Calculated properties

1. Sn_Si in the vicinity of the SiO2/Si3N4 heterointerface, 1.2 Å into the amorphous SiO2 from interface 2, at a site bonded to 1 N + 3 O: DFT (r2SCAN) (remark: one site in one model; the same calculation in HSE06 missed its lab check) E_t − E_v (0/-1), a-Si3N4 1.85 eV, E_t − E_v (-1/-2), a-Si3N4 2.24 eV
2. layered hexagonal (held flat) AlN with Mg on 8.33% of the cation sites and Zr on 8.33% of the cation sites, clamped to the wurtzite phase's (0001) plane at +3% biaxial strain, one quasi-random Al40Mg4Zr4N48 cell: HSE06 on r²SCAN+rVV10 geometries (remark: this method missed its lab check) calculated band gap (counting any defect levels) 2.82 eV
3. non-crystalline Ga-Zn oxide of metal composition Ga:Zn = 1:2, O atom (neighbours Zn at 1.82 Å (which has 3 O), Zn at 1.93 Å (4 O), Zn at 1.95 Å (5 O); 3.61 Å from the defect) at an O vacancy (charge +2; the missing O was bonded to 2 Ga and 2 Zn; nearest metals Zn at 2.1 Å, Ga at 2.5 Å, Ga at 2.6 Å, Ga at 2.6 Å and Zn at 2.7 Å), 1 eV broadening, energy scale calibrated to ZnO's measured peak: LAK with a full core hole on r²SCAN geometries (remark: such values missed their lab check; a learned potential made the glass) O K-edge onset energy (σ = 0.25 Mb) 531.27 eV, centre of gravity of the oxygen K-edge X-ray absorption spectrum over 528–548 eV 538.59 eV, O K-edge XANES peak energy (peak 1 of 3) 533.0 eV, position of the 2nd of 3 oxygen K-edge absorption peaks 536.5 eV, position of the 3rd of 3 oxygen K-edge X-ray absorption peaks 546.3 eV
4. h-boron nitride (No. 194), B_{N}–Al_{B} center, at the measured lattice, charge +1, spin 1/2, about Cs symmetry, nucleus: N with 3 B at 1.45 Å, 3.15 Å from the atom with the most spin, mean of 2 alike: r²SCAN on HSE06 geometries (remark: in a test radical the isotropic part was over 25% off the all-electron value) ¹⁴N isotropic hyperfine coupling constant 3.43 MHz, ¹⁴N anisotropic hyperfine constant b (A∥ = a + 2b) 1.28 MHz
5. hydroxylated rutile SnO2(110) with 4.7 terminal and 4.7 bridging OH groups per nm², reaction O-H* + GaCl3 → O-GaCl2* + HCl (first ligand exchange), 1.29 nm² cell: r²SCAN+rVV10 (remark: sensitive to the slab's thickness) transition-state interatomic distance of the H–Cl bond made in the reaction 1.47 Å, transition-state interatomic distance of the Ga–O bond made in the reaction 1.85 Å, d(O–H) at the TS (bond cleaved) 1.30 Å, d(Ga–Cl) at the TS (bond cleaved) 2.87 Å, lower limit of the transition-state imaginary frequency 374 cm⁻¹
6. HfSi2 (Cmcm), Cl on Si's site near Si on Hf's site: r²SCAN + defect scattering theory (remark: not checked against measurements) Tr(Δρ_0)/(3c) (c → 0) 44.9 μΩ cm per at.%, dρ_0,a/dc (c → 0) 30.8 μΩ cm per at.%, dρ_0,b/dc (c → 0) 77.9 μΩ cm per at.%, c-axis residual resistivity per atomic percent in the dilute limit 26.0 μΩ cm per at.%
7. silanol-terminated SiO2 (α-cristobalite, (101) face) with 4.9 single ≡Si–OH sites per nm², C atom (in C3H9O2Si; bonded to 3 H and O; one of 2 alike) of the adsorbed product of the step O-H* + SiMe(OMe)3 → O-SiMe(OMe)2* + MeOH, coverage 0.61 per nm²: HSE06 ΔSCF on r²SCAN+rVV10 geometries (remark: its lab check passed, but had no case like this; the product may have lower forms) C 1s BE (vs. E_vac of the adsorbate-free surface, one-point calibration to experiment) 292.45 eV
8. non-crystalline In-Ga oxide of metal composition In:Ga = 1:1, O atom (bonded to 1 In and 2 Ga at 1.78 to 2.14 Å), defect-free, quenched sample 8: r²SCAN with semicore states (remark: such values missed their lab check; a learned potential made the glass) electric quadrupole coupling constant C_Q of the O-17 nucleus 5.98 MHz
9. non-crystalline In-Ga oxide of metal composition In:Ga = 1:2, Ga atom (bonded to 4 O at 1.87 to 1.91 Å), defect-free, quenched sample 5: r²SCAN with semicore states (remark: such values missed their lab check; a learned potential made the glass) ⁷¹Ga quadrupolar coupling constant C_Q 13.1 MHz
10. amorphous In-Ga oxide (In:Ga = 3:1), O atom (bonded to 2 In and 1 Ga; 2.98 Å from the defect) at interstitial H (charge +1; as a hydroxyl; nearest metals Ga at 2.5 Å, In at 2.5 Å, In at 2.6 Å, In at 2.6 Å and In at 3.1 Å): DFT (r2SCAN) (remark: not checked against measurements; a learned potential made the glass; without the cell's charged background, about 0.2 eV higher per unit of positive charge; with the core hole its sign may differ) initial-state ΔBE(O 1s) vs. the O mean in the defect-free film 0.31 eV, initial-state ΔBE(O 1s) vs. the same atom without the defect 0.04 eV
11. diamond (carbon), Mo_{C}, charge +2, Mo relaxed off the site, no free-carrier scattering: HSE06 (partly with r²SCAN force constants) + T-matrix and Boltzmann transport (remark: the same calculation in r2SCAN missed its lab check on dopants that give free carriers; rough, as it's largely extrapolated to long waves; from a small supercell, whose images affect the defect strongly) phonon thermal conductivity at room temperature and a defect density of 1 × 10²¹ cm⁻³ 131 W/m-K
12. unsupported (100) nanosheet comprising 6 cationic layers of antipolar Pbca-Hf0.5Zr0.5O2, indexed on a 10.0 × 5.2 × 5.1 Å cell, Hf and Zr in alternate planes, with 1 HF taken up on each face per 27 Å² cell: r²SCAN+rVV10 (remark: not checked against measurements; the bare film is only metastable) ΔE per adsorbed HF with respect to the clean film (negative when adsorption is favored) -2.498 eV
13. non-crystalline In-Zn oxide of metal composition In:Zn = 1:1, O atom (bonded to 3 In and 1 Zn at 1.93 to 2.32 Å), defect-free, quenched sample 7: LAK on r²SCAN geometries (remark: such values missed their lab check; a learned potential made the glass) electric quadrupole coupling constant C_Q of the O-17 nucleus -1.45 MHz
14. layered hexagonal (held flat) Al0.67Sc0.33N with Zn on 4.17% of the cation sites and Si on 4.17% of the cation sites, stress-free, one quasi-random Al28Sc16Si2Zn2N48 cell: HSE06 on r²SCAN+rVV10 geometries (remark: not checked against measurements) energy relative to the wurtzite phase 83.4 meV per formula unit
15. the reaction Ir(CH2CHCHCH2)(Cp)* → Ir(CH2CHCCH2)(Cp)* + H* on Ir(211): optB88-vdW//rev-vdW-DF2 (remark: the same calculation in rev-vdW-DF2 missed its lab check; the barrier may be too low, as DFT didn't follow the whole path; DFT didn't follow the whole path) E_TS − E_IS, with the adsorbed reactant as initial state 0.25 eV
16. WOF4* → WF4* + O* on I-precovered, Si-terminated tetragonal WSi2(112) (5.6 I/nm²), 1.24 nm² cell: rev-vdW-DF2 (remark: this method missed its lab check on clean surfaces' barriers; the layer has a lower arrangement that the search missed; the surface itself rearranges; the layer rearranges into a higher form than its reference, and a lower one may exist; may include a further rebuilding of the surface; DFT didn't follow the whole path) apparent activation energy relative to the gas-phase reactant 2.06 eV
17. initially bare TiN(100), then modified (added O: 8.4 per nm²), recoil ejection of TiO4 from the surface, kick along the outward normal to the group TiO4 as a whole with ligands that it shared with its neighbours, which has 1 Ti-N and 4 O-Ti bonds to the surface and whose Ti lies 0.25 Å below the highest atom, 0.71 nm² cell at 0 K, one trajectory after a recoil of 29.64 eV: r²SCAN molecular dynamics peak restoring force on the TiO4 group 15.87 eV/Å, Δz(TiO4) at peak force 0.600 Å, angle between the TiO4 velocity and the surface normal at the moment of escape 1 °, lateral kinetic energy of TiO4 as it clears the surface 0.00 eV, internal kinetic energy E_kin,int of TiO4 on clearing the surface 2.73 eV, slab kinetic energy as TiO4 clears the surface 2.54 eV
18. a single Bi adatom on Si(100)-(2×1), with one Cl on each dimer atom: rev-vdW-DF2 (remark: the same calculation in r2SCAN+rVV10 missed its lab check on metal adatoms; the adatom is metastable, as it's lower once it enters or rearranges the surface) adatom adsorption energy, E_ads = E(slab+atom) − E(slab) − E(atom) -0.197 eV
19. gas-phase protolysis TaH(NH2)2Cp2 + NH3 → Ta(NH2)3Cp2 + H2: transition-state theory with Eckart tunneling on ωB97M-V//ωB97X-D3(BJ) (remark: this method missed its lab check on rates) log10 of the reaction efficiency k/k_coll at 100 °C in the high-pressure limit -17.6, log10 of the reaction efficiency k/k_coll at 200 °C in the high-pressure limit -14.9, log10 of the reaction efficiency k/k_coll at 300 °C in the high-pressure limit -13.0, log10 of the reaction efficiency k/k_coll at 400 °C in the high-pressure limit -11.7
20. c-indium oxide, N_{O}, net spin 0 μB at charge +5 and 1 μB at charge +4: HISS (remark: it has rearranged away from the named sites; an unsure charge correction; the same atoms are lower as another defect; such barriers missed their lab check, and real ones can be far lower) Marcus barrier for conduction-band electron capture by the +5 charge state 0.34 eV
21. A-lanthanum oxide, Vac_{La}–Al_{La} center, charge -3, atom: Al with 4 O at 1.78 to 1.83 Å, part of the defect: HSE06 ΔSCF on r²SCAN geometries (remark: such values missed their lab check, which had only other elements) ΔE_B(Al 2p) relative to Al_La (q = 0) -0.48 eV
22. Cu(CH3CH(CH2)CH3) adsorbed on Al/Cu-terminated η2-CuAl(001) (axes b < c < a): RPBE//rev-vdW-DF2 (remark: the same calculation in rev-vdW-DF2 missed its lab check) energy of formation from Cu(s), CH4(g) and H2(g) 3.30 eV
23. gaseous PMe2(NEt2), name: (diethylamino)dimethylphosphine: binary-encounter-Bethe (BEB) theory on G0W0 levels//ωB97X-D3(BJ) (remark: this method missed its lab check) peak total electron-impact ionisation cross-section 24.9 Å²
24. InAlP2 (P-4m2), interstitial Fe, with the pure elements as reservoirs: r²SCAN with HSE06 band edges (remark: a lower state may be missing; not checked against measurements) defect formation energy at mid-gap 2.00 eV, most stable charge state with the Fermi level at midgap 1 e